Relaxed structures from a DFT study of an O vacancy near the interface of SiO2 on the polar faces of 4H-SiC (model 3)

They can include metastable forms and reference structures, such as a clean host or a free molecule. Learned potentials proposed many of the starting structures, and made any amorphous part.

A periodic cell (C182H16O123Si238, charge -1, net moment 1 μB), relaxed in HSE06:
559
Lattice="10.6704 11.089 0 -11.524 11.089 0 -0.2774 0.1456 26.3739" pbc="T T T"
C 4.107 4.49 0.625
C 3.272 7.476 0.588
C 3.695 15.6 0.619
C 2.842 18.591 0.601
C -0.973 3.014 0.742
C 5.503 9.641 0.688
C -5.592 9.66 0.689
C -3.491 11.888 0.672
C 7.598 11.878 0.684
C -6.502 12.619 0.717
C 4.598 12.619 0.706
C -1.397 14.109 0.736
C -4.401 14.857 0.689
C 6.705 14.86 0.681
C 0.031 0.057 0.762
C 1.95 2.186 0.765
C 1.147 5.221 0.757
C -1.806 5.97 0.804
C -4.787 6.72 0.769
C 6.305 6.708 0.774
C 0.33 8.174 0.797
C -2.587 8.982 0.824
C 8.509 8.981 0.819
C -8.693 10.419 0.844
C 2.409 10.413 0.833
C -0.391 11.147 0.75
C 1.528 13.277 0.75
C 0.726 16.317 0.754
C -2.232 17.061 0.792
C -0.097 19.267 0.803
Si 3.284 13.849 1.24
Si -2.253 4.246 1.331
Si 2.858 5.739 1.277
Si 5.004 7.938 1.31
Si -6.088 7.953 1.307
Si -6.917 10.891 1.297
Si 4.183 10.886 1.285
Si -1.753 12.36 1.281
Si 9.337 12.355 1.287
Si -4.792 13.12 1.319
Si 6.305 13.121 1.316
Si -7.818 13.84 1.258
Si 0.298 14.593 1.344
Si -2.682 15.336 1.325
Si -5.688 16.071 1.317
Si 5.421 16.08 1.312
Si 2.436 16.842 1.276
Si 0.72 3.5 1.351
Si -0.11 6.459 1.377
Si -3.071 7.21 1.36
Si 2.028 8.658 1.371
Si -0.87 9.45 1.413
Si -3.922 10.192 1.37
Si 7.17 10.182 1.375
Si -0.536 17.549 1.375
Si -3.502 18.295 1.354
Si 1.596 19.756 1.389
Si -1.301 20.537 1.418
Si -9.906 11.637 1.635
Si 1.197 11.637 1.623
C 0.742 3.5 3.24
C -2.247 4.238 3.222
C 2.88 5.731 3.185
C -3.084 7.219 3.239
C -6.091 7.947 3.202
C 5.004 7.941 3.204
C -3.932 10.167 3.241
C 7.163 10.162 3.244
C -6.934 10.89 3.207
C 4.165 10.889 3.198
C -1.796 12.368 3.202
C 9.298 12.366 3.207
C -4.799 13.112 3.205
C 6.297 13.113 3.202
C -7.807 13.85 3.178
C 3.293 13.854 3.165
C 0.318 14.591 3.233
C -2.673 15.328 3.217
C -5.671 16.069 3.203
C 5.43 16.073 3.199
C 2.455 16.825 3.183
C -3.511 18.306 3.236
C -0.101 6.461 3.257
C 2.038 8.667 3.258
C -0.921 9.429 3.287
C -0.528 17.55 3.256
C 1.609 19.759 3.27
C -1.351 20.516 3.292
C -9.914 11.633 3.423
C 1.186 11.635 3.412
Si 2.454 4.003 3.836
Si -3.524 5.477 3.843
Si 4.578 6.216 3.838
Si 5.871 11.388 3.848
Si -3.087 13.6 3.839
Si 8.008 13.6 3.841
Si -6.091 14.345 3.826
Si 5.007 14.348 3.821
Si 2.029 15.094 3.83
Si -3.952 16.565 3.841
Si 4.155 17.309 3.835
Si 0.306 1.795 3.914
Si -0.536 4.738 3.866
Si 1.607 6.946 3.874
Si -1.373 7.699 3.883
Si -4.377 8.436 3.852
Si 6.718 8.432 3.852
Si -7.358 9.171 3.868
Si 3.739 9.17 3.862
Si 0.767 9.888 3.945
Si -2.219 10.655 3.874
Si 8.875 10.653 3.878
Si -5.226 11.388 3.851
Si -8.184 12.138 3.896
Si 2.916 12.14 3.885
Si -0.117 12.885 3.908
Si -0.963 15.827 3.863
Si 1.18 18.036 3.877
Si -1.802 18.786 3.885
Si 0.336 20.976 3.954
C 2.46 4.001 5.735
C -3.521 5.476 5.734
C 4.585 6.216 5.73
C -4.378 8.43 5.741
C 6.719 8.427 5.742
C -5.225 11.383 5.741
C 5.873 11.383 5.738
C -3.088 13.602 5.734
C 8.008 13.601 5.736
C -6.083 14.344 5.721
C 5.014 14.346 5.717
C 2.034 15.091 5.731
C -3.948 16.564 5.734
C 4.159 17.307 5.728
C 0.318 1.788 5.79
C -0.527 4.74 5.755
C 1.61 6.952 5.762
C -1.379 7.697 5.769
C -7.36 9.174 5.759
C 3.738 9.174 5.754
C 0.761 9.902 5.815
C -2.229 10.649 5.762
C 8.867 10.647 5.766
C -8.197 12.134 5.777
C 2.902 12.135 5.768
C -0.107 12.878 5.784
C -0.953 15.829 5.753
C 1.183 18.04 5.765
C -1.806 18.784 5.771
C 0.332 20.99 5.823
Si 6.295 13.111 6.349
Si -5.659 16.072 6.35
Si 5.437 16.072 6.349
Si 0.756 3.514 6.387
Si -2.235 4.243 6.357
Si 2.886 5.721 6.376
Si -0.096 6.466 6.389
Si -3.09 7.201 6.367
Si -6.084 7.936 6.372
Si 5.012 7.936 6.371
Si 2.041 8.67 6.41
Si -0.954 9.416 6.412
Si -3.941 10.149 6.37
Si 7.154 10.148 6.371
Si -6.926 10.893 6.385
Si 4.171 10.894 6.382
Si -9.915 11.642 6.409
Si 1.184 11.642 6.404
Si -1.811 12.374 6.383
Si 9.284 12.373 6.386
Si -4.8 13.111 6.351
Si -7.784 13.863 6.371
Si 3.314 13.863 6.368
Si 0.33 14.603 6.385
Si -2.661 15.332 6.357
Si 2.46 16.81 6.376
Si -0.523 17.553 6.391
Si -3.517 18.289 6.369
Si 1.613 19.758 6.413
Si -1.383 20.503 6.416
C -2.225 4.246 8.234
C -3.083 7.201 8.245
C -4.802 13.106 8.229
C 6.294 13.105 8.228
C -7.79 13.86 8.248
C 3.307 13.86 8.244
C -2.651 15.335 8.235
C -5.66 16.072 8.232
C 5.435 16.072 8.231
C -3.509 18.29 8.248
C 0.762 3.512 8.272
C 2.883 5.723 8.261
C -0.089 6.474 8.274
C -6.087 7.931 8.256
C 5.011 7.932 8.255
C 2.036 8.674 8.293
C -0.952 9.418 8.296
C -3.94 10.139 8.253
C 7.157 10.138 8.254
C -6.934 10.89 8.262
C 4.163 10.89 8.258
C -9.919 11.642 8.298
C 1.179 11.642 8.291
C -1.807 12.368 8.253
C 9.29 12.367 8.257
C 0.336 14.602 8.269
C 2.457 16.811 8.263
C -0.516 17.562 8.277
C 1.609 19.762 8.298
C -1.379 20.507 8.302
Si -3.941 3.75 8.831
Si -4.366 14.841 8.832
Si 2.042 2.282 8.918
Si -0.95 3.001 8.873
Si 4.154 4.488 8.885
Si 1.181 5.239 8.91
Si -1.797 5.978 8.877
Si -4.788 6.709 8.863
Si 6.309 6.711 8.864
Si 3.307 7.437 8.92
Si 0.331 8.196 8.943
Si -2.653 8.913 8.916
Si -5.651 9.655 8.881
Si 5.444 9.656 8.883
Si -8.639 10.4 8.916
Si 2.459 10.401 8.915
Si -0.534 11.145 8.928
Si 10.562 11.145 8.931
Si -3.512 11.869 8.86
Si 7.581 11.868 8.86
Si -6.519 12.624 8.869
Si 4.576 12.622 8.87
Si 1.615 13.37 8.918
Si -1.375 14.09 8.874
Si 3.725 15.574 8.887
Si 0.755 16.325 8.914
Si -2.223 17.066 8.88
Si 2.881 18.524 8.922
Si -0.097 19.282 8.947
Si -3.081 20.002 8.92
C -0.948 2.989 10.747
C -3.935 3.751 10.69
C -4.78 6.711 10.735
C -3.517 11.856 10.727
C 7.577 11.854 10.727
C -6.529 12.622 10.748
C 4.567 12.62 10.747
C -1.372 14.078 10.748
C -4.359 14.842 10.691
C -5.204 17.801 10.736
C -0.114 0.063 10.837
C 4.146 4.487 10.773
C 1.177 5.241 10.803
C -1.778 5.981 10.756
C 3.3 7.431 10.82
C -2.644 8.9 10.819
C -5.654 9.647 10.761
C 5.443 9.647 10.762
C -8.642 10.404 10.806
C 2.456 10.405 10.8
C -0.542 11.152 10.828
C -9.477 13.377 10.822
C 1.62 13.376 10.816
C 3.717 15.573 10.774
C 0.751 16.328 10.808
C -2.203 17.07 10.76
C 2.872 18.518 10.827
C -3.067 19.991 10.828
C 0.337 8.209 10.854
C -0.089 19.296 10.863
Si -2.217 4.245 11.3
Si -5.225 4.981 11.295
Si -4.798 13.108 11.273
Si 6.292 13.106 11.274
Si -2.638 15.332 11.305
Si -5.648 16.073 11.296
Si 0.739 3.517 11.404
Si -3.074 7.156 11.427
Si -6.073 7.915 11.382
Si 5.024 7.916 11.383
Si -3.94 10.135 11.377
Si 7.153 10.135 11.382
Si -6.925 10.889 11.383
Si 4.169 10.89 11.394
Si -9.918 11.648 11.433
Si 1.18 11.648 11.436
Si -1.851 12.38 11.429
Si 9.238 12.38 11.423
Si 0.317 14.599 11.414
Si -3.499 18.244 11.43
Si 2.873 5.704 11.467
Si -0.086 6.481 11.455
Si -9.046 8.694 11.489
Si 2.051 8.699 11.489
Si -0.95 9.437 11.508
Si -7.76 13.868 11.462
Si 3.333 13.861 11.474
Si 2.446 16.786 11.475
Si -0.511 17.562 11.463
Si -1.374 20.524 11.511
C -2.188 4.256 13.119
C -5.242 4.986 13.106
C -4.804 13.086 13.078
C 6.289 13.084 13.079
C -2.609 15.344 13.124
C -5.665 16.078 13.108
C 5.031 7.879 13.25
C -3.956 10.111 13.247
C 0.71 3.524 13.281
C -3.071 7.104 13.347
C -6.067 7.882 13.251
C 7.142 10.109 13.253
C -6.906 10.885 13.262
C 4.191 10.883 13.268
C -9.917 11.683 13.312
C 1.177 11.68 13.292
C 9.184 12.394 13.345
C 0.289 14.606 13.287
C -3.493 18.194 13.349
C 2.865 5.679 13.418
C -0.061 6.492 13.368
C -9.013 8.725 13.422
C 2.084 8.726 13.405
C -0.951 9.46 13.443
C -1.907 12.394 13.353
C -7.725 13.874 13.435
C 3.371 13.864 13.436
C 2.44 16.765 13.428
C -0.485 17.575 13.38
C -1.366 20.551 13.467
Si 0.239 1.803 13.831
Si -2.82 2.658 13.843
Si 4.632 6.141 13.85
Si 6.742 8.349 13.829
Si -4.353 8.353 13.825
Si -5.197 11.422 13.754
Si 5.892 11.422 13.766
Si -3.234 13.743 13.844
Si 4.207 17.227 13.848
Si -0.583 4.769 13.876
Si -3.563 5.264 13.861
Si -7.237 9.162 13.95
Si -8.161 12.117 13.903
Si -0.168 12.876 13.855
Si -5.869 14.392 13.871
Si 5.213 14.385 13.87
Si -0.999 15.841 13.891
Si -3.982 16.353 13.863
Si 2.393 3.922 14.022
Si 1.653 7.012 14.016
Si -1.382 7.695 13.992
Si 3.853 9.165 13.951
Si -2.311 10.661 13.984
Si 8.778 10.662 13.986
Si 2.915 12.101 13.957
Si 1.97 14.99 14.045
Si 1.228 18.084 14.03
Si -1.807 18.771 14.004
Si -10.288 9.997 14.057
Si 0.801 10.007 14.084
C -3.938 3.732 15.082
C -4.359 14.819 15.084
O 0.096 1.882 15.442
O -4.384 8.253 15.449
O -5.083 11.642 15.369
O 6.05 11.654 15.377
O -0.886 4.836 15.507
O -6.234 5.944 15.458
O 4.839 5.924 15.461
H -1.404 7.661 15.473
O 6.727 8.238 15.451
O -8.099 11.938 15.525
O 2.953 11.925 15.54
O -0.307 12.962 15.457
O -1.306 15.917 15.518
H -1.829 18.746 15.485
O 1.778 7.197 15.647
O -6.86 9.141 15.579
O 4.26 9.115 15.567
O -2.648 10.681 15.614
O 8.473 10.675 15.62
O 2.062 3.642 15.654
O 0.948 10.236 15.673
O -10.081 10.255 15.701
O 1.648 14.722 15.662
O 1.351 18.296 15.666
H -3.937 3.725 16.166
H -4.353 14.814 16.168
Si -3.991 11.104 16.429
Si 7.125 11.094 16.44
Si 1.024 2.663 16.501
Si -5.536 8.742 16.471
Si 5.568 8.733 16.473
Si 0.676 13.659 16.538
Si -9.124 11.268 16.578
Si 2.123 11.055 16.797
Si -0.571 4.902 17.089
Si 4.698 6.048 17.056
Si -0.963 15.927 17.099
Si 4.292 17.137 17.052
Si 1.854 6.81 17.213
Si 1.443 17.848 17.219
O -4.793 9.949 17.257
O 6.324 9.934 17.255
O -9.814 12.549 17.318
O -3.645 12.301 17.438
O 1.37 12.509 17.369
O 0.03 3.454 17.498
O 0.584 5.91 17.48
O 3.166 5.924 17.489
O -5.868 7.531 17.486
O 5.248 7.514 17.484
O 7.511 12.265 17.467
O -0.353 14.496 17.498
O 0.172 16.967 17.493
O 2.762 16.977 17.478
O -8.372 10.547 17.799
O -6.053 15.928 17.782
O 5.087 15.95 17.781
O -1.765 5.482 18.025
O -2.153 16.524 18.041
O 1.803 7.903 18.396
O 1.412 18.94 18.416
Si -3.932 12.755 18.936
Si 7.179 12.739 18.951
O 6.583 14.237 18.982
O -4.493 14.267 19.006
Si -5.802 15.198 19.196
Si 5.29 15.182 19.183
Si -1.471 6.256 19.445
O -0.586 7.621 19.448
Si -8.504 10.536 19.41
Si -1.888 17.357 19.43
O -0.998 18.732 19.414
O 4.021 14.29 19.631
Si 0.902 8.235 19.7
O 6.134 11.737 19.684
O -5.009 11.779 19.668
O -2.534 12.653 19.745
O -7.053 14.279 19.659
Si 0.494 19.314 19.707
O -9.929 9.837 19.816
O 8.566 12.723 19.791
O -7.252 9.619 19.903
O 1.011 9.849 19.879
O -3.351 17.807 19.931
O -2.922 6.675 20.004
O 3.718 9.662 20.039
O -8.442 12.027 20.056
O 2.508 12.147 20.142
O -5.102 5.204 20.32
O -5.527 16.338 20.305
O -0.695 5.155 20.364
O 5.876 7.91 20.448
O -1.137 16.31 20.425
O -5.227 7.85 20.531
Si 2.372 10.55 20.47
Si -4.745 17.688 20.723
Si -4.322 6.535 20.781
Si -7.672 13.266 20.77
Si 3.407 13.331 20.787
Si -6.313 8.942 21.031
O 1.432 7.63 21.133
Si 4.768 8.935 21.051
O 0.933 18.751 21.175
Si -5.237 11.696 21.278
Si 5.851 11.68 21.285
Si -2.445 12.719 21.347
Si 8.605 12.8 21.397
O 4.599 12.628 21.636
O -5.492 10.164 21.726
O -6.489 12.627 21.675
Si -0.752 4.493 21.831
O 5.595 10.153 21.759
O -8.609 14.108 21.776
O -2.007 14.19 21.78
O 2.572 14.229 21.829
Si -1.167 15.553 21.844
O -1.721 3.208 21.853
O -1.414 11.654 21.976
O 9.688 11.786 22.026
O -3.908 12.326 21.952
O 7.163 12.329 21.982
O 2.777 5.662 22.091
O 3.895 8.038 22.07
O -7.291 8.186 22.059
O 2.369 16.851 22.13
Si 2.504 7.249 22.283
O -4.385 17.534 22.299
Si 2.037 18.423 22.312
O 0.679 4.108 22.442
O -3.985 6.341 22.358
O 0.287 15.273 22.461
Si 2.278 4.226 22.632
Si 1.881 15.407 22.663
O -1.433 5.585 22.791
O -1.957 16.489 22.872
O -2.292 9.561 23.28
O 8.735 9.683 23.283
Si -2.847 5.96 23.428
Si -1.588 11.011 23.438
Si -3.316 17.106 23.419
Si 9.489 11.103 23.466
O 2.051 7.567 23.849
O 1.59 18.741 23.876
O -11.237 11.061 24.134
O -0.125 11.051 24.118
O 2.67 4.176 24.22
O -2.804 18.392 24.236
O 2.268 15.342 24.25
O -2.519 7.228 24.351
Si -3.038 8.723 24.443
O -2.522 11.847 24.444
Si -3.439 19.835 24.428
O -3.291 4.826 24.462
O -4.646 8.701 24.521
O 8.588 11.964 24.487
O -3.958 16.152 24.526
O 6.485 8.59 24.564
O 4.857 15.286 24.619
O 3.991 9.066 24.696
O -7.141 9.153 24.709
O 5.98 11.062 24.681
O -5.186 11.183 24.699
O 6.611 13.484 24.692
O -4.249 13.588 24.669
O -6.311 15.079 24.657
O 4.091 6.352 24.775
O 3.651 17.54 24.782
Si 3.191 7.691 25.047
Si 3.89 4.775 25.127
Si -7.931 7.772 25.067
Si 3.493 15.959 25.132
Si 5.403 9.642 25.212
Si -5.722 9.73 25.207
Si -3.927 12.11 25.191
Si 7.146 12.075 25.209
Si -4.8 14.978 25.214
Si 6.321 14.96 25.2
Si -10.709 11.493 25.586
Si 0.396 11.492 25.57
O 1.363 1.97 25.74
O 0.936 13.062 25.725
O -2.534 9.393 25.814
O 8.568 9.412 25.812
O -9.364 10.557 25.811
O 1.743 10.561 25.799
H -1.215 3.183 26.019
H 0.817 5.358 26.033
H -5.045 6.87 26.048
H -6.779 12.749 25.994
H 4.33 12.747 25.982
H -1.639 14.276 26.013
H 0.397 16.454 26.031
H -2.055 6.135 26.089
H 6.048 6.848 26.055
H 0.049 8.329 26.075
H -2.478 17.229 26.077
H -0.373 19.426 26.081
